ordered In₀.₈Al₀.₂P (space group I4̄m2, no. 119) by PET-OMAD-S (machine-learned potential) => Hill shear modulus 32.50 GPa, Young's modulus (Voigt–Reuss–Hill average) 84.17 GPa, C11 118.8 GPa, C12 32.56 GPa, C13 54.67 GPa, C33 94.74 GPa